| Crystal | Space group | System | Method | Remark | Result |
|---|---|---|---|---|---|
| tetragonal CoIn5(100) surface | I4/mcm | thickness t = 10.4 Å | r2SCAN meta-GGA | doubtful: it includes the strain energy of another functional's geometry | γ_surf 0.59 J/m² |
| tetragonal MgIn2Ga9 | P4/mmm | neutral In antisite on the Ga site (site 1 of 4), supercell of 24 atoms | DFT (PBEsol) | - | mean density of states in a window of roughly ±0.4 eV centred on EF 0.412 states/eV per atom |
| orthorhombic AuAl(010) surface | Pnma | thickness t = 3.5 Å | DFT (PBEsol) | - | E_vac − EF 4.41 eV |
| orthorhombic V2FePt3 | Cmmm | - | DFT (PBEsol) | not the ground state | heat of formation -0.43 eV per atom |
| tetragonal HfPdCu(110) surface | I4mm | thickness t = 9.5 Å | HSEsol | doubtful: it includes the strain energy of another functional's geometry | γ_surf 1.83 J/m² |
| monoclinic YPd2Au8(100) surface | C2/m | thickness t = 21.6 Å | HSE06 hybrid DFT | - | calculated band gap 0.00 eV |
| Hf3Ti2In | - | thin (010)-oriented layer, thickness ≈ 13 Å, indexed as {110} in the underlying tetragonal cell, Zr substituted for the outermost Ti | optPBE-vdW | - | mean density of states in a window of roughly ±0.2 eV centred on EF 1.228 states/eV per atom; spin polarization ratio near the Fermi energy 0.94 %; maximum site-projected spin moment 0.083 μB |
| CrB-type scandium monosilicide | - | Pb dopant on a Sc site, substitution level 1/14 | DFT (PBEsol) | - | substitution energy 3.45 eV |
| orthorhombic TiNi2CuAl2(010) surface | Amm2 | thickness t = 4.2 Å | HISS | doubtful: it includes the strain energy of another functional's geometry | γ_surf 1.67 J/m² |
| cubic dititanium carbide | - | neutral missing Ti atom, 24-atom supercell, Ti-rich conditions | PET-MAD-S 1.6 (machine-learned potential) | - | formation enthalpy 4.91 eV |
| orthorhombic HfPt3Pd4(010) surface | Immm | thickness t = 4.0 Å | HSE06 hybrid DFT | - | calculated band gap 0.00 eV |
| AuIn4Sb | R-3m | (11-20) surface, 4.6 Å film | DFT (PBEsol) | doubtful | mean density of states in a window of roughly ±0.2 eV centred on EF 0.419 states/eV per atom |
| TaNiGe | Pnma | (100) surface, 6.2 Å film | DFT-LDA | - | mean density of states in a window of roughly ±0.2 eV centred on EF 1.042 states/eV per atom |
| tetragonal dihafnium silicide | I4/mcm | In dopant on a Si site, substitution level 1/8 | r2SCAN+SOC | doubtful: it includes the strain energy of another functional's geometry | substitution energy 2.39 eV |
| Sc2TiO5 | Cmc21 | Ca substituting for Sc (site 1 of 2), 1 in 12 | DD-RSH-CAM | - | calculated energy gap between occupied and unoccupied states 4.451 eV; net spin magnetisation per cell 1 μB; maximum site-projected spin moment 0.565 μB |
| monoclinic Ca4CuNi3Si8 | C2/m | - | PET-OMat-S (machine-learned potential) | - | shear modulus (VRH average) 39.51 GPa; E_VRH 101.4 GPa; maximum zone-centre phonon frequency ω_max of the modelled cell 366.1 cm^-1; alloy formation enthalpy from the P63/mmc parent compounds CaNiSi2 and CaCuSi2 -5.184 meV/atom; Poisson's ratio νH in the Hill approximation 0.283; polycrystalline longitudinal elastic wave velocity vl 5.990 km/s |
| monoclinic Zr5Se2S2 | C2/m | - | r2SCAN meta-GGA | - | mean density of states in a window of roughly ±0.4 eV centred on EF 0.590 states/eV per atom; alloy formation enthalpy from the I4/m parent compounds Zr5Se4 and Zr5S4 -4.308 meV/atom |
| IrNiO4 | P2/c | (001) surface, 7.5 Å film | HSE06 hybrid DFT | - | total magnetic moment per atom 0.17 Bohr magnetons per atom |
| rhombohedral ordered Mg0.8Zn0.2Se(11-20) surface | R3m | thickness t = 6.2 Å | DFT (PBEsol) | - | VBM depth below vacuum 5.92 eV |
| Pb8Mg2Te5SSe4 | Amm2 | - | HSE06 hybrid DFT | - | calculated band gap 0.79 eV |
| HfZr4N5 | I4/mmm | Nb substituting for Zr (site 2 of 2), 25% Nb | HSE12s | doubtful: the average over energy may be far from the value at the Fermi level itself, and can even change the other way | mean density of states in a window of roughly ±0.4 eV centred on EF 0.267 states/eV per atom |
| tetragonal IrAl5 | I4/mcm | neutral missing Ir atom, supercell of 48 atoms | r2SCAN meta-GGA | - | mean radial shift ⟨Δr⟩ of the defect's first neighbours (negative if inward) -0.024 Å; maximum host-atom displacement 0.190 Å |
| tetragonal TaSiTe | P4/nmm | I dopant on a Te site, substitution level 1/8 | DFT-LDA | - | mean density of states in a window of roughly ±0.4 eV centred on EF 0.464 states/eV per atom |
| orthorhombic In4Al3As4Sb3 | Imm2 | neutral missing Al atom (site 1 of 3), supercell size: 28 atoms, reference: pure elements | DFT (PBEsol) | doubtful | formation enthalpy 2.55 eV |